rVV10 predicts that an indium dopant on a tin site (In_Sn) in thallium tin chloride TlSnCl3 (No. 148) (substituted fraction x = 1/6) has a substitution energy of 0.73 eV. WC predicts that a gold dopant on an aluminum site (Au_Al) (next to 6 Al and 8 Ru) in intermetallic Ru2Al3 (No. 139) (substituted fraction x = 1/15) (remark: doubtful: it includes the strain energy of another functional's geometry) has a substitution energy of 2.19 eV. r2SCAN+SOC predicts that an yttrium dopant on a zirconium site (Y_Zr) (site 3 of 3) in intermetallic Zr5Ru (No. 123) (substituted fraction x = 1/20) has a substitution energy of 0.56 eV. r²SCAN gives a lead dopant on an iron site (Pb_Fe) (4-fold site) in Fe5B2Si (No. 69) (substituted fraction x = 1/20) (remark: doubtful: it includes the strain energy of another functional's geometry) a substitution energy of 6.52 eV. r2SCAN+rVV10 gives a germanium dopant on a tin site (Ge_Sn) (next to 5 Se and 1 Te) in Sn2Se3Te (No. 6) (substituted fraction x = 1/8) a substitution energy of 0.99 eV. r²SCAN predicts that a tin dopant on an aluminum site (Sn_Al) (site 2 of 3) in Al3P2As (No. 36) (substituted fraction x = 1/36) has a substitution energy of 2.38 eV. r2SCAN+SOC gives a fluorine dopant on a nitrogen site (F_N) (site 1 of 5) in Ta5WCN5 (No. 6) (substituted fraction x = 1/10) (remark: doubtful: it includes the strain energy of another functional's geometry) a substitution energy of 1.62 eV. HSE06 gives a zirconium dopant on an yttrium site (Zr_Y) (14-fold site) in intermetallic Y6NiIn2 (No. 189) (substituted fraction x = 1/18) a substitution energy of 0.32 eV. r²SCAN gives a rhodium dopant on an iron site (Rh_Fe) (next to 4 Fe and 4 Ge) in inverse Heusler Fe2CoGe (substituted fraction x = 1/16) a substitution energy of -1.00 eV. PET-OMat-S (machine-learned potential) predicts that a ruthenium dopant on an aluminum site (Ru_Al) in Ti5Al2C3 MAX phase (substituted fraction x = 1/8) has a substitution energy of 1.11 eV. HSE06 predicts that a hafnium dopant on a palladium site (Hf_Pd) in palladium selenide PdSe2 (No. 205) (substituted fraction x = 1/8) has a substitution energy of -1.64 eV. r²SCAN predicts that a germanium dopant on a tin site (Ge_Sn) in cadmium tin telluride CdSn2Te3 (No. 139) (substituted fraction x = 1/10) has a substitution energy of 0.53 eV.